Simulation summary

At the DFT-PBEsol level, ScTaO4 (space group P21/c) shows a conduction-band effective mass of 0.65 m₀.

According to DFT (LDA), AuBr (space group P4_2/ncm, No. 138) ((001)-plane biaxial strain: +2.4%) has a conduction-band effective mass of 0.90 m₀.

At the DFT-PBE level, Na2LiAlH6 (space group Fm-3m) (-2% uniaxial strain along [110]) (remark: doubtful) shows a conduction-band effective mass of 0.55 m₀.

According to DFT-PBE, BiLi3O4 (space group Pmn2_1, No. 31) has a conduction-band effective mass of 0.52 m₀.

According to DFT-PBEsol, ferroelectric orthorhombic HfO2 (ε_[100] = -1%, uniaxial) has a conduction-band effective mass of 2.22 m₀.

At the r²SCAN+D3(BJ) level, ZnSiN2 (space group R3m) shows a conduction-band effective mass of 0.25 m₀.

At the r²SCAN+D4 level, Al4SSe3 (space group P3m1, No. 156) shows a conduction-band effective mass of 0.66 m₀.

At the DFT-PBEsol level, HfO8TiZr2 (space group Immm, No. 71) ((001)-plane biaxial strain: -1.6%) shows a conduction-band effective mass of 1.08 m₀.

At the DFT (LDA) level, Br3Cl3Sb2 (space group Pm, No. 6) (remark: doubtful) shows a conduction-band effective mass of 5.71 m₀.

At the WC level, AlGaO3 (space group Cm, No. 8) shows a conduction-band effective mass of 0.31 m₀.

At the SCAN level, MgZn3O4 (space group Amm2) (-3.6% biaxial strain in the (010) plane) shows a conduction-band effective mass of 0.26 m₀.

According to PBEsol+D3, Al2AsSb (space group P3m1, No. 156) has a conduction-band effective mass of 0.10 m₀.

At the DFT-PBE level, AlBN2 (space group P-4m2, No. 115) ((100) biaxial strain, ε∥ = +2%, ε⊥ = 0) shows a conduction-band effective mass of 0.42 m₀.

According to WC, GeO4Ti (space group Pmmm, No. 47) (ε_[100] = +2%, uniaxial) has a conduction-band effective mass of 0.42 m₀.

At the PBE+D3(BJ) level, Ge3N4O2Si (space group P1, No. 1) (ε_[010] = -0.8%, uniaxial) shows a conduction-band effective mass of 0.39 m₀.

According to DFT-PBE, AlInN2 (space group P3m1, No. 156) has a conduction-band effective mass of 0.14 m₀.

At the DFT-PBEsol level, Ge5N8Si (space group I-4, No. 82) ((001)-plane biaxial strain: -2.4%) shows a conduction-band effective mass of 0.26 m₀.

At the DFT (LDA) level, BiO4P (space group Cmcm, No. 63) shows a conduction-band effective mass of 0.54 m₀.

According to DFT-PBEsol, MgHg2Zn2S5 (space group Imm2) has a conduction-band effective mass of 0.13 m₀.

According to DFT-PBEsol, BaMgMoO8W (space group I-4, No. 82) has a conduction-band effective mass of 1.58 m₀.

According to DFT-PBE, PbSeTeZn (space group P3m1, No. 156) has a conduction-band effective mass of 0.32 m₀.

According to DFT (LDA), BiNaO6Ti2 (space group I-42m, No. 121) has a conduction-band effective mass of 0.89 m₀.

At the DFT-PBEsol level, BGaN2 (space group P-4m2, No. 115) shows a conduction-band effective mass of 0.46 m₀.

According to DFT-PBEsol, Mg3SeTe2 (space group I-4m2, No. 119) has a conduction-band effective mass of 0.19 m₀.

At the rev-vdW-DF2 level, a 2D sheet of CdO2Pb (in-plane εxx = εyy = +2%) shows a conduction-band effective mass of 0.69 m₀.

According to DFT (r2SCAN), O6Pb2TiZr (space group Pmm2, No. 25) ((001)-plane biaxial strain: +1.5%) (remark: doubtful: the cells may differ in a second way, such as a distortion that only some of them made, so their differences needn't come from the stated change) has a conduction-band effective mass of 1.01 m₀.

At the DFT (r2SCAN) level, ZnBi2GeO6 (space group R3) shows a conduction-band effective mass of 0.68 m₀.

Experimentally, TiO2 (anatase, I41/amd) has an electron mass of 1 m_e (single crystal). At the DFT (LDA) level, baddeleyite-type TiO2 (space group P21/c) shows a conduction-band effective mass of 1.83 m₀.

At the DFT-PBEsol level, Ba2HfO6Pb (space group P4/mmm, No. 123) (ε_[001] = -1.2%, uniaxial) shows a conduction-band effective mass of 0.18 m₀.

According to LDA+U, HfO3Zn (space group R3c, No. 161) has a conduction-band effective mass of 0.40 m₀.

According to DFT (r2SCAN), KScHf2O6 (space group Amm2) (at 10 GPa) (remark: doubtful) has a conduction-band effective mass of 2.70 m₀.

According to DFT-PBEsol, cubic double perovskite MgO6Sr2Te has a conduction-band effective mass of 0.37 m₀.